Simulation summary

When K2NaBi (P63/mmc) is calculated with DFT-PBE, the magnetic moment is 0.00 μB/atom. When RuK2Br6 (I4/mmm, #139) is calculated with r2SCAN+rVV10, the ρ is 4.10 g/cm3, the E_compound − E_competing phases is -54 meV atom⁻¹ and the cohesive energy is 3.06 eV atom⁻¹.